[RPBE] Al-site Si at the Σ11 (113) symmetric grain boundary ([1-10] tilt axis) of L12-type Al3Sc, one solute per 1.11 nm² of boundary area (remark: not checked against measurements): segregation energy from a substitutional site in bulk Al3Sc (negative if bound) (most stable site) = -0.29 eV